Calculated properties

formula  symmetry  case  theory  remark  surface energy σ [J/m^2]
(110)-oriented AlCuAuMn surface  F-43m, No. 216  film thickness 6.5 Å  DFT-LDA  doubtful: it includes the strain energy of another functional's geometry  1.84